Simulation summary

amorphous InGaZnO4, Zn atom (bonded to 4 O; 3.68 Å from the defect) at an O vacancy holding two H (charge 0; as two H on metals; the missing O was bonded to 2 Ga and 1 Zn; nearest metals Ga at 1.9 Å, Zn at 2.1 Å, Ga at 2.5 Å, Ga at 3.1 Å and Zn at 3.4 Å) by DFT (r2SCAN) (remark: such values missed their lab check; a learned potential made the glass) => ⁶⁷Zn quadrupolar coupling constant C_Q -29.4 MHz, quadrupole asymmetry parameter η 0.66
anatase (TiO$_2$), pair made of N incorporated on the O sublattice and H in an interstitial position ($\mathrm{N_{O}}$–$\mathrm{H_{i}}$), charge +1, spin 1/2, about Cs symmetry, nucleus: O with 3 Ti at 1.83 to 2.01 Å, 4.28 Å from the atom with the most spin by PBEsol on HSE06 geometries (remark: this charge is never the stable one) => isotropic hyperfine parameter a for ¹⁷O -2.23 MHz, anisotropic ¹⁷O hyperfine coupling constant b (A∥ = a + 2b) -3.64 MHz, ¹⁷O quadrupole coupling constant 1.08 MHz, Voronoi spin population of the atom 0.022 electrons